Simulation summary

Compound & Space group & Case & Functional & Remark & Result \\
\hline
Ba3CaMg2 & P4/mmm & (110) surface, 9.0 Å film & DFT-HSE06 & - & E$_{vac}$ − E$_F$ 2.48 eV \\
tetragonal Ba$_3$Lu$_2$O$_6$ (barium lutetium oxide) & I4/mmm, no. 139 & (101) surface, 8.4 Å thin film & r2SCAN+rVV10 & - & electron affinity χ 1.26 eV \\
La2Cu2Al3Ga3 & C2 & - & DFT-HSE06 & - & near-Fermi-level density of states (DOS, window half-width ≈ 0.4 eV) 0.229 states/eV per atom; mixing enthalpy with respect to I4mm LaCuGa$_3$ and I4mm LaCuAl$_3$ -30.54 meV per atom \\
tetragonal NiAl$_2$O$_4$ (nickel aluminum oxide) & I4$_1$/amd, no. 141 & Be-on-Al substitution, 1-in-8 replacement & TM & doubtful: it includes the strain energy of another functional's geometry & substitution energy 2.39 eV \\
orthorhombic intermetallic WPd$_4$Au & Pmmm, no. 47 & (110) surface, 6.8 Å thin film & DFT-HSE06 & - & near-Fermi-level density of states (DOS, window half-width ≈ 0.2 eV) 0.440 states/eV per atom \\
monoclinic intermetallic Fe$_3$PtNi$_8$ & P2/m, no. 10 & - & PBEsol+DMFT & - & largest screened d-shell local moment in the paramagnetic phase 2.584 Bohr magnetons; largest unscreened (instantaneous) d-shell local moment 2.790 Bohr magnetons \\
Sc2AuAl3 & R-3m & neutral C interstitial, 24-atom cell & DFT-HSE06 & - & near-Fermi-level density of states (DOS, window half-width ≈ 0.4 eV) 0.440 states/eV per atom \\
intermetallic Ta$_4$Mo & - & thin film exposing the (100) face, ~11 Å thick ({210} of the parent cubic lattice), outermost Ta replaced by Nb & DFT-PBEsol & - & theoretical E$_g$ 0.00 eV \\
monoclinic intermetallic TaMoCuAl$_8$ & Cm, no. 8 & neutral Al vacancy (next to 8 Al, 2 Cu and 2 Ta), supercell size: 33 atoms, reference: pure elements & DFT (LDA) & doubtful: it includes the strain energy of another functional's geometry & defect formation enthalpy ΔH$_f$ 1.84 eV \\
monoclinic ordered In$_{0.5}$Al$_{0.5}$I$_2$ & P2$_1$/m, no. 11 & neutral In vacancy, cell size N$_{atoms}$ = 24 & r2SCAN+rVV10 & - & average nearest-neighbor outward relaxation at the defect site 0.211 angstrom; max. displacement of host atoms 1.423 angstrom \\
tetragonal intermetallic MgRuGa & I4mm, no. 107 & (110) surface, 11.2 Å thin film & DFT-r2SCAN & - & E$_{vac}$ − E$_F$ 4.21 eV \\
orthorhombic GaVO$_4$ (gallium vanadium oxide) & Cmcm, no. 63 & (110) surface, 13.8 Å thin film & DFT-PBEsol & - & surface energy γ 2.08 J/m^2 \\